HSE06 predicts that CaRh3SnGe (P-6m2) has an enthalpy of formation of -0.78 eV atom⁻¹.

AM05 gives Cd3S2Se4Zn3 (P3m1) an enthalpy of formation of -0.60 eV atom⁻¹.

r2SCAN-L predicts that BGa2Ir3 (Pmm2) has an enthalpy of formation of -0.34 eV atom⁻¹.

r2SCAN+SOC predicts that Cu3GeN (Pm-3m) has an enthalpy of formation of 0.43 eV atom⁻¹.

rev-vdW-DF2 gives Pd3Pt2 (I4/mmm) (remark: doubtful: it includes the strain energy of another functional's geometry) an enthalpy of formation of -0.02 eV atom⁻¹.

HSE06 gives AuBi3Co (P21/m) an enthalpy of formation of 0.19 eV atom⁻¹.

SevenNet-l3i5 (machine-learned potential) gives C5Sn3 (R3m) an enthalpy of formation of 1.36 eV atom⁻¹.

LDA predicts that CuPdPtSn (I-4m2) has an enthalpy of formation of -0.40 eV atom⁻¹.

r²SCAN gives B4GaMo (P6/mmm) an enthalpy of formation of 0.05 eV atom⁻¹.

WC gives H5K2Mn (P4/mmm) (remark: not the ground state; doubtful: it includes the strain energy of another functional's geometry) an enthalpy of formation of -0.20 eV atom⁻¹.

revTPSS predicts that TiNi4Cu (F-43m) (remark: doubtful: it includes the strain energy of another functional's geometry) has an enthalpy of formation of -0.25 eV atom⁻¹.

LAK gives ScInN2 (Pmmm) (remark: doubtful: it includes the strain energy of another functional's geometry) an enthalpy of formation of -1.01 eV atom⁻¹.